MgPt2Al [I4/mmm], (100) surface, 6.1 Å film by PET-OMat-S (machine-learned potential) → surface energy σ 1.30 J/m^2
Ca2GaSi(010) surface [Amm2], 13.2 Å slab by DFT (PBEsol) → surface energy σ 1.02 J/m^2
TiGaAl [I41/amd], (001) surface, 18.0 Å film by HSE06 hybrid DFT (remark: doubtful: it includes the strain energy of another functional's geometry) → surface energy σ 1.74 J/m^2
MoRuAl4(100) surface [Cmmm], 6.8 Å slab by PET-OMat-S (machine-learned potential) → surface energy σ 1.56 J/m^2
Ca4Mg5Sc [P4/mmm], (110) surface, 10.7 Å film by r2SCAN meta-GGA → surface energy σ 0.68 J/m^2
Mg2CdN2(110) surface [I4/mmm], 6.6 Å slab by r2SCAN meta-GGA → surface energy σ 0.64 J/m^2
SrAc2S2H4(100) surface [I4/mmm], 6.2 Å slab by r2SCAN+SOC → surface energy σ 1.00 J/m^2
Al2S3(100) surface [C2/m], 22.3 Å slab by HSE12 (remark: doubtful: it includes the strain energy of another functional's geometry) → surface energy σ 0.19 J/m^2
Cs3H2F(100) surface [I4/mmm], 8.7 Å slab by r2SCAN meta-GGA → surface energy σ 0.23 J/m^2
Hf6VAs2(10-10) surface [P-62m], 19.1 Å slab by r2SCAN+SOC (remark: doubtful: it includes the strain energy of another functional's geometry) → surface energy σ 1.54 J/m^2
PtAuAg2(11-20) surface [R-3m], 8.4 Å slab by r2SCAN+rVV10 (remark: doubtful: it includes the strain energy of another functional's geometry) → surface energy σ 1.65 J/m^2
In2GaAlTe4 [C2], (100) surface, 7.0 Å film by HSE06 hybrid DFT (remark: doubtful: it includes the strain energy of another functional's geometry) → surface energy σ 0.25 J/m^2
La6AlTe2(10-10) surface [P-62m], 14.9 Å slab by r2SCAN meta-GGA → surface energy σ 0.63 J/m^2
Nb2GaC MAX phase(11-20) surface [P6_3/mmc], 6.2 Å slab by r2SCAN meta-GGA → surface energy σ 2.50 J/m^2
La2PdGa(110) surface [P4/mmm], 7.7 Å slab by PET-OMat-S (machine-learned potential) → surface energy σ 0.72 J/m^2
Nb5VW4(110) surface [P4/mmm], 9.0 Å slab by HSE12 (remark: doubtful: it includes the strain energy of another functional's geometry) → surface energy σ 2.91 J/m^2